DFT results

LiCa<sub>3</sub>PtO<sub>6</sub> (space group R-3c) / DFT-r2SCAN / Ca-3d N(E<sub>F</sub>) per eV per Ca atom 0.040 / Pt-5d N(E<sub>F</sub>) per eV per Pt atom 1.44 / O-2p N(E<sub>F</sub>) per eV per O atom 0.41
Ag<sub>4</sub>AuF<sub>5</sub> (space group Immm) / DFT-r2SCAN / shear modulus of elasticity 11.5 GPa / elastic modulus (E) 32.7 GPa / Poisson ratio (ν) 0.42 / volumetric mass density 7.69 g/cc / bulk modulus B 53.6 GPa / universal elastic anisotropy (A<sub>U</sub>) 8.1
Ag<sub>2</sub>MoI<sub>4</sub>O<sub>14</sub> (space group C2/c) / DFT-r2SCAN / first-neighbor distance r(Mo–O) 1.72 angstrom / first-neighbor distance r(I–O) 1.80 angstrom / first-neighbor distance r(Ag–O) 2.40 angstrom
rubidium thorium fluoride Rb₂ThF₇ (space group C2/c) / DFT-r2SCAN / J<sub>s</sub> 0.069 T
C<sub>16</sub>H<sub>17</sub>NSi (space group P2<sub>1</sub>/m) / r2SCAN+rVV10 / V<sub>zz</sub>(N) -9.15 ×10²¹ V/m² / N-site field-gradient asymmetry parameter 0.25 / N quadrupolar coupling magnitude 4.52 MHz / highest-frequency N NQR line 3.67 MHz / V<sub>zz</sub>(Si) -1.43 ×10²¹ V/m² / Si-site field-gradient asymmetry parameter 0.95
Sr<sub>4</sub>AsPBr<sub>2</sub> (space group P2/m) / r2SCAN + SOC / VB spin splitting 0.00 meV / VB spin-splitting coefficient α 0.00 eV Å / conduction band spin-splitting energy 0.00 meV / conduction-band spin-splitting constant α 0.00 eV Å
LaY<sub>2</sub>PdPt<sub>2</sub>Sn<sub>3</sub> (space group Amm2) / DFT-r2SCAN / V<sub>zz</sub>(Pd) 1.19 ×10²¹ V/m² / Pd-site field-gradient asymmetry parameter 0.08 / Pd quadrupolar coupling magnitude 19.0 MHz / highest-frequency Pd NQR line 5.68 MHz
Ta<sub>2</sub>NbAl<sub>2</sub> (space group P4/mbm) / DFT-r2SCAN / average volume per atom 16.9 Å³/atom